Formula  Symmetry  System  Theory  Remark  Result
Ta$_{3}$Nb$_{3}$C$_{2}$N$_{4}$  No. 8  +1% (001) biaxial strain  PBEsol  -  unit-cell parameter a 12.21 Å; length of lattice vector b 3.027 Å; c 7.472 Å; density 11.64 g/cc; average nearest-neighbor distance ⟨d$_{NN}$⟩ 2.186 Å; shortest C nearest-neighbour distance 2.172 Å
MnFe2Ge  R-3m  +3% biaxial strain in the (0001) plane  PBE  doubtful  unit-cell parameter a 4.148 Å; c 9.735 Å; density 8.217 g/cc; average nearest-neighbor distance ⟨d$_{NN}$⟩ 2.420 Å; shortest Fe nearest-neighbour distance 2.406 Å; largest Fe–ligand distance in the first coordination shell 2.924 Å